First-principles data

Compound & Space group & Functional & Result \\
\hline
BaGdAgTe2Se & Cmcm & DFT-HSE06 & calculated band gap E$_{g}$ 1.49 eV \\
Zn$_{17}$In$_{2}$ & #166 & DFT-r2SCAN & Zn–Zn nearest-neighbor distance 2.50 Å; closest Zn–In contact distance 3.00 Å \\
Sc$_{2}$Co$_{7}$ & #12 & DFT-r2SCAN & μ_0M_s 1.04 T; DOS spin polarization at E$_{F}$ -55 % \\
K$_{3}$ScSb$_{2}$ & #72 & r2SCAN+rVV10 & calculated direct band gap 1.33 eV; calculated E$_{g}$ (with SOC) 1.30 eV \\
Y$_{6}$Pt$_{2}$Al & #71 & DFT-r2SCAN & occupation n_4d per Y atom 2.0; E$_{F}$-referenced center of mass of the occupied Y 4d partial DOS -1.75 eV; occupation n_5d per Pt atom 8.9; E$_{F}$-referenced center of mass of the occupied Pt 5d partial DOS -3.85 eV; occupation n_3p per Al atom 2.6; E$_{F}$-referenced center of mass of the occupied Al 3p partial DOS -1.69 eV \\
BaSn$_{3}$S$_{4}$ & #63 & r2SCAN+rVV10 & mass density 4.60 g/cm³ \\
Zr$_{3}$Zn$_{2}$In & #123 & DFT-r2SCAN & plasma frequency 3.41 eV; root-mean-square Fermi velocity 3.47 ×10⁵ m/s; ρλ 16.2 ×10⁻¹⁶ Ω m²; minimum plasma frequency 2.83 eV; largest principal plasma frequency 3.66 eV; product of resistivity and electron mean free path along the most favourable axis 13.1 ×10⁻¹⁶ Ω m² \\
laurionite-type Pb(OH)I & - & r2SCAN shifted to the HSE06 gap+SOC & zero-frequency electronic refractive index 2.37; ε$_{∞}$ 5.62; 589 nm refractive index 2.56; Δn(λ → ∞) 0.125; optical birefringence at 589 nm 0.175; ν$_{d}$ 8.9 \\
SrMgAg & #189 & DFT-r2SCAN & ρλ product along the least favorable axis 20.2 ×10⁻¹⁶ Ω m² \\
C$_{3}$HAg$_{2}$N$_{3}$O$_{3}$ & #15 & r2SCAN+rVV10 & mean Ag Bader volume 19.1 Å³; mean C Bader volume 3.9 Å³; mean O Bader volume 14.4 Å³; mean N Bader volume 11.9 Å³; mean H Bader volume 1.9 Å³ \\
Cs$_{2}$(AsF$_{6}$)Cl & #166 & r2SCAN shifted to the HSE06 gap & zero-frequency electronic refractive index 1.47; ε$_{∞}$ 2.16; 589 nm refractive index 1.48; Δn(λ → ∞) 0.007; optical birefringence at 589 nm 0.007; ν$_{d}$ 63 \\
Ca2BiHfO6 & No. 146 & DFT-r2SCAN & ∂E$_{g}$/∂p 0.6 meV/GPa; calculated dE_g/d ln V -0.07 eV; calculated slope of the minimum direct gap vs. ln(V/V$_{0}$) -0.19 eV; logarithmic volume derivative of the magnetic moment 0.13; bulk modulus 129 GPa \\